{"formula": "Ir3Ru13", "sg": "P4/mmm, #123", "xc": "DFT-PBEsol", "DOS within ~0.4 eV of EF [states/eV per atom]": 1.521, "spin polarization near EF [%]": -2.98, "maximum spin magnetic moment on a single atom [μ_B]": 0.658}
{"formula": "C18H8N4O2", "sg": "C2/m, #12", "case": "at 1.5 GPa", "xc": "DFT-r2SCAN", "calculated Eg^dir [eV]": 1.676}
{"formula": "Zn3MgS3Se", "sg": "Cm, #8", "xc": "evGW0@r2SCAN", "calculated E_gap [eV]": 3.7}
{"formula": "VAlNa2O4", "sg": "P2/m, #10", "xc": "DFT-r2SCAN", "remark": "not the ground state", "ΔHf [eV atom⁻¹]": -2.6}
{"formula": "RbLi2CrO4", "sg": "I-42m", "case": "spins alternating (110) planes", "xc": "vdW-DF-cx", "maximum spin magnetic moment on a single atom [μ_B]": 0.850}
{"formula": "Sn2PdPt3Y2", "sg": "P3m1, #156", "xc": "DFT-HSE06", "lowest zone-center optical phonon frequency (negative if imaginary) [1/cm]": 59.04}
{"formula": "Nb2Ti", "sg": "Cmcm, #63", "case": "+1% biaxial strain in the (100) plane", "xc": "r2SCAN+SOC", "DOS within ~0.2 eV of EF [states/eV per atom]": 1.433}
{"formula": "Ga4Ir3Fe", "sg": "Im-3m, #229", "xc": "PET-OMat-S (machine-learned potential)", "lowest zone-center optical phonon frequency (negative if imaginary) [1/cm]": 92.92}